| Formula | Symmetry | Case | Theory | Result |
|---|---|---|---|---|
| wurtzite InN | P63mc | Co substituting for In, 1 in 18 | PBEsol+DMFT | largest lasting moment of a d shell in the paramagnet 3.621 μB; largest instantaneous moment of a d shell 3.672 μB |
| SnTe3 | P4/nmm, No. 129 | - | DFT (LDA) | calculated band gap 0.0 eV |
| double perovskite Ba2HoNbO6 | - | (110) surface plane, 5.9 Å thick | DFT-PBEsol | net magnetic moment 0.4 μB/atom |
| SrPtAl6 | P4/mmm, No. 123 | neutral Pt-on-Al antisite (Pt_Al) (5-fold site), periodic cell with 32 atoms | v2-sregTM | density of states within about 0.4 eV of the Fermi level 0.325 states/eV per atom |